Calculated properties

Yb2AgAuIn4 in Amm2 (+1.5% [010] uniaxial strain) was studied in r2SCAN, where its longest Ag bond length in the first coordination shell equals 3.278 Å and its mean lateral strain ε_lat equals -0.502 %.
Within HSE06, AgSbS2 in Pnma (under biaxial strain of +0.5% in the (010) plane) is found to have a longest Ag bond length in the first coordination shell of 2.612 Å and a strain perpendicular to the (010) plane of -0.297 %.
Within PBEsol, Co3RuAg6Cu6 in Pm (+1% [100] uniaxial strain) is found to have a longest Ag bond length in the first coordination shell of 2.812 Å and a mean lateral strain ε_lat of -0.330 %.
Within PBEsol, Au8AgSn2 in C2/m (-1% uniaxial strain along [100]) is found to have a longest Ag bond length in the first coordination shell of 2.930 Å and a mean lateral strain ε_lat of 0.398 %.
Ag3Cl5 in C2/m (+3% uniaxial strain along [010]) was studied in r2SCAN, where its longest Ag bond length in the first coordination shell equals 2.581 Å and its mean lateral strain ε_lat equals -0.300 %.
Within HSE06, AgAlS2 in Pna2_1 is found to have a longest Ag bond length in the first coordination shell of 2.595 Å.
Within HSE06, Ag2GeSSe2 in Cmc2_1 (under biaxial strain of -2.4% in the (001) plane) is found to have a longest Ag bond length in the first coordination shell of 2.711 Å and a strain perpendicular to the (001) plane of 2.112 %.
Ag2CdGeSe3Te in Cm (-0.5% [100] uniaxial strain) was studied in HSE06, where its longest Ag bond length in the first coordination shell equals 2.775 Å and its mean lateral strain ε_lat equals 0.178 %.